| Compound | Case | Theory | Remark | Result |
|---|---|---|---|---|
| L12 LuGa$_{3}$ | - | r2SCAN | not checked against measurements | Fermi surface area (both spin channels included) 33.6 Å⁻²; ⟨v$_{F}$⟩ 10.5 ×10⁵ m/s; density of states at the Fermi level 0.415 states/(eV atom) |
| Ge(NH$_{2}$)⁺ formation from gas-phase GeF(NH$_{2}$) (e⁻ + GeF(NH$_{2}$) → Ge(NH$_{2}$)⁺ + F + 2e⁻) | - | r²SCAN-D4//ωB97X-D3(BJ) | not checked against measurements | E$_{th}$ (thermochemical, 0 K) 12.47 eV |
| H_i defect in amorphous Ga-Zn oxide, cation ratio Ga:Zn = 1:1 | 162-atom sample no. 2 | r²SCAN + transition-state theory | a learned potential made the glass; not checked against measurements | proton-to-deuteron diffusion coefficient ratio at 100 °C 2.6; proton-to-deuteron diffusion coefficient ratio at 200 °C 1.8; proton-to-deuteron diffusion coefficient ratio at 300 °C 1.5; proton-to-deuteron diffusion coefficient ratio at 400 °C 1.4 |
| the reaction CH3C(O)CHC(CH2)O* + O* → CH2C(O)CHC(CH2)O* + OH* on Rh(111) | - | rev-vdW-DF2 | the barrier may be too low, as DFT didn't follow the whole path | TS C···H distance (bond cleavage) 1.62 Å; H-O separation at the saddle point for the nascent bond 1.09 Å; abs(ν$_{imag}$) at the TS, rigid slab 197 cm⁻¹; net Bader charge on the adsorbate in the activated complex -1.33 e; ΔZPE‡ (forward) -0.10 eV |
| missing O atom with N added, near the boundary of amorphous Al$_{2}$O$_{3}$ on amorphous InGaZnO$_{4}$ | 2.0 Å into the amorphous Al2O3 from interface 1 | HSE06 | one site in one model; a metastable level; includes a wider rearrangement of the stack; this method missed its lab check | (0/-1) charge transition level above the VBM of amorphous InGaZnO$_{4}$ 1.31 eV |
| bare Cu(111) vs. methylated amorphous SiO$_{2}$ standing in for SiOCH, σ(Si-CH$_{3}$) = 2.8 nm⁻², σ(OH) = 1.4 nm⁻² | initial uptake of bis(ethylcyclopentadienyl)ruthenium after the inhibitor 1-octanethiol (100 Pa; a layer with a one-molecule gap in each cell wherever it stays), precursor at 10 Pa | transition-state theory on rev-vdW-DF2//r²SCAN+rVV10 (no better than guessing on published processes) | this method missed its lab check on sticking probabilities; first steps on ideal surfaces, not a film's selectivity; one patch of a glass that a learned potential made; the limits are for a further step that takes 1 s or no time; the slab may have a lower form; this approach missed its lab check on selectivity; uptake on Cu(111) is rough; uptake on SiOCH may be too high | lower bound on the base-10 logarithm of the uptake rate on Cu(111) relative to SiOCH at 150 °C -27.6; lower bound on the base-10 logarithm of the uptake rate on Cu(111) relative to SiOCH at 250 °C -20.8; log10(uptake rate on Cu(111) / uptake rate on SiOCH) at 150 °C, upper limit -9.1; log10(uptake rate on Cu(111) / uptake rate on SiOCH) at 250 °C, upper limit -8.3 |
| the gas-phase dissociative electron attachment e⁻ + Si(SiCl3)Cl → Si(SiCl3) + Cl⁻ | - | ωB97M-V//ωB97X-D3(BJ) | not checked against measurements | E$_{th}$ (thermochemical, 0 K) 0.69 eV |
| the gas-phase dissociative ionization e⁻ + triaz → (CH3)2CHNN⁺ (as loosely held pieces) + NiPr + 2 e⁻ | parent molecule: the neutral radical of the 1,3-diisopropyltriazenido ligand | r²SCAN-D4//ωB97X-D3(BJ) | not checked against measurements | E$_{th}$ (thermochemical, 0 K) 8.42 eV |
| the second transition state in the aqueous oxidation of the Si-Ge bond of Si(GeH3)F2-GeH3 (a cluster model of SiGe) by H2O2 | 3 further explicit waters, etchant at 1 mol/L, multistep oxidation; at this point: Ge-O forms, Si-Ge breaks, O-O breaks and 2 H transfers | B3LYP-D4/C-PCM | - | distance between the central Si and the leaving Ge 2.535 Å; imag. freq. (abs. value) 415 cm⁻¹ |
| amorphous oxide of In and Ga in the atomic ratio 1:5 | Ga atom (neighbours O at 1.93, 1.94, 1.97 and 2.03 Å; H at 1.58 Å; nearest metal Ga at 2.73 Å; 1.58 Å from the defect) at an O vacancy holding two H (charge 0; as two H on metals; the missing O was bonded to 3 Ga; nearest metals Ga at 2.0 Å, Ga at 2.0 Å, Ga at 2.5 Å, Ga at 3.2 Å and Ga at 3.6 Å) | LAK on r²SCAN geometries | such values missed their lab check; a learned potential made the glass; the sign means little, as η is near 1 | nuclear quadrupole coupling constant C_Q of ⁷¹Ga -29.3 MHz; quadrupolar asymmetry parameter η$_{Q}$ 0.96 |
| gas-phase reaction Si(NHMe)(NMe2)3 → Si(NMe2)3 + NHMe | - | a collision-limit estimate on CCSD(T)//PBE0-D3(BJ) | not checked against measurements | maximum possible log10 k∞ at 200 °C, k∞ in s⁻¹ -28.0; maximum possible log10 k∞ at 300 °C, k∞ in s⁻¹ -19.6; maximum possible log10 k∞ at 400 °C, k∞ in s⁻¹ -13.8 |
| third intermediate in the aqueous cleavage of the B-N bond of B(OH)2-NHBH2 (a cluster model of boron nitride) by HF with H3O⁺ | 3 further explicit waters, etchant at 1 mol/L, its parts already together, associative path; at this point: adduct | B3LYP-D4/C-PCM | - | distance between the central B and the leaving N 1.684 Å; internuclear separation R(B–F) of the new bond 1.398 Å; entering group–reaction centre–leaving group bond angle 104 deg |
| Si$_{0.75}$Ge$_{0.25}$(110)/SiO$_{2}$ interface with Si$_{0.75}$Ge$_{0.25}$ pseudomorphically strained to Si | Si dangling bond (backed by three Si, a centre of the Pb family) near the interface, 0.7 Å into the Si0.75Ge0.25 from interface 2, total charge +1, reaction: Si-H + H on an anion → bare Si + H2 | r²SCAN + harmonic transition-state theory | one path at one site in one model; the H2 is bound to the site; only H's modes are counted; no tunnelling; the same calculation in HSE06 missed its lab check | k$_{f}$,H/k$_{f}$,D at 125 °C 3.6; k$_{f}$,H/k$_{f}$,D at 400 °C 2.3 |
| Σ3 (111)[1$\bar{1}$0] symmetric tilt grain boundary of CsCl-structured NiAl with substitutional Mn on Ni sites | 1.76 solute atoms per nm² | PBEsol | - | manganese solute magnetic moment 2.23 μB |
| pristine Cu(111) | reaction Hf(NMe2)4 → C8H23HfN4* + H* (by C-H scission; Hf(NMe2)4 = tetrakis(dimethylamido)hafnium) at a full inhibitor layer of pivalic acid (bound by tBuCOOH → C5H9O2* + ½ H2; 3.4 per nm²), 1.48 nm² cell, gas at 10 Pa | transition-state theory on rev-vdW-DF2//r²SCAN+rVV10 | not checked against measurements; the inhibitors move aside, over an unknown barrier; with estimated vibrations | Arrhenius activation energy at 250 °C, relative to the adsorbed state 1.84 eV; log10 of the first-order rate constant for reaction of the adsorbed species, in s⁻¹, at 250 °C -7.8; log10 of the reactive sticking coefficient at 250 °C -23.0 |
| aqueous complexation of [Fe(H$_{2}$O)$_{6}$]³⁺ with the dianion H$_{2}$P$_{2}$O$_{7}$²⁻ yielding [Fe(H$_{2}$P$_{2}$O$_{7}$)(H$_{2}$O)$_{4}$]⁺ plus 2 H$_{2}$O | ligand, in any protonation state: pyrophosphate | LC-ωPBE-D3(BJ)/SMD//B3LYP-D4 with no outer waters | the same calculation in ωB97M-V/SMD missed its lab check; the method's mean absolute error on like measurements is 8.8 log units | log10 of the association constant at 25 °C 24.4 |